Simulation summary

Co₉CrV₂ [P4/mmm] was studied in HSE06, where its electronic DOS in a window of about ±0.4 eV centered on the Fermi energy equals 0.516 states/eV per atom.